DFT results

Compound	Case	Functional	Remark	Result
vacuum-separated ZrO2 (011) slab containing 8 cation planes and constructed from the non-centrosymmetric orthorhombic structure (space group Pca2_1)	polar axis along c, 3 H2O adsorbed on each surface and 1 H⁺ transferred from the positive to the negative surface per 38 Å² cell	r2SCAN+rVV10	not checked against measurements	surface stress f along the 5.27 Å cell axis (f > 0 for tension) -0.23 N/m; surface stress f⊥ (perpendicular to the 5.27 Å cell edge, positive for tension) 1.29 N/m; magnitude of the shear component of the surface stress along the 5.27 Å axis 0.10 N/m
gaseous W(CO)5(PH3)⁻	doublet, in loosely held pieces, anion of: pentacarbonyl(phosphine)tungsten	ωB97X-D3(BJ)	-	closest W-C distance 1.951 Å; r(W-P) 3.948 Å
amorphous In-Ga-Zn-O (In:Ga:Zn = 3:1:1)	In atom (bonded to 5 O; 3.31 Å from the defect) at interstitial H (charge +1; as a hydroxyl; nearest metals In at 2.3 Å, In at 2.6 Å, In at 2.7 Å, In at 2.9 Å and In at 3.3 Å)	r2SCAN meta-GGA	not checked against measurements; a learned potential made the glass; includes a lasting rearrangement of the glass; without the cell's charged background, about 0.2 eV higher per unit of positive charge; with the core hole its sign may differ	In 1s BE shift (initial state only) vs. mean In BE of the defect-free film 0.12 eV; In 1s BE shift (initial state only, same atom, defective minus pristine) -0.20 eV
wurtzite ZnS with Cd on 41.7% of the cation sites	stress-free, one quasi-random Zn28Cd20S48 cell, single domain	r2SCAN meta-GGA	not checked against measurements	piezoelectric constant e33 0.30 C m⁻²; piezoelectric constant e31 -0.20 C m⁻²; piezoelectric constant e15 -0.15 C m⁻²; piezoelectric modulus e31,f of a laterally clamped film -0.31 C m⁻²
near-interfacial V_O (F added) in Al2O3/Ge(001)	0.4 Å deep in a-Al2O3 from interface 1 (top (001) surface of Ge)	HSE06 hybrid DFT	one site in one model; a metastable level; includes a wider rearrangement of the stack; this method missed its lab check	trap energy ET − EV for the +1/0 transition, referenced to the Ge valence band 0.46 eV
H-Si(110) surface with each top Si atom singly terminated	etch step (*Si)(*SiH)2Si(NH2) + HCl(g) → (*Si)(*SiH)SiCl(NH2) + *SiH2 (HCl breaking the Si-Si chain bond), periodic slab with a lateral area of 1.25 nm²	r2SCAN+rVV10	-	zero-point energy term ΔZPE in the reaction barrier from the adsorbed state -0.05 eV; ZPE correction to the transition-state energy relative to the separated reactants 0.02 eV; zero-point contribution to the adsorption energy of the reactant 0.07 eV; ZPE correction to the reaction energy (separated reactants → product) 0.08 eV
SnF4(001)	ligand transfer F* + Ga(CH3)3 → CH3* + GaF(CH3)2, which hands CH3 to a top Sn atom (originally bonded to 6 F), 1.65 nm² cell	r2SCAN+rVV10	-	C-Sn separation at the saddle point (bond formed in the reaction) 2.99 Å; Ga-F separation at the saddle point (bond formed in the reaction) 2.19 Å; r(Ga-C) at the TS, bond broken 2.04 Å; r(F-Sn) at the TS, bond broken 1.93 Å; lower bound on the magnitude of the transition-state imaginary frequency 117 1/cm
Si–O bond cleavage in Si(OH)3-OSi(OH)2F (a cluster model of SiO2) by HF together with H3O⁺ in aqueous solution	1 M pre-complexed etchant, +3 explicit H2O, associative route, alternative to the lowest route found	ωB97M-V/SMD//B3LYP-D4	this method missed its lab check	ΔG‡ at 25 °C (maximum rise in G from the reactants or any prior minimum) 60.2 kJ/mol